Simulation summary

| Compound | Space group | Functional | Magnetization M [μ_B/atom] |
|---|---|---|---|
| BaMnRuP2 | I-4m2 | DFT-r2SCAN | 0.46 |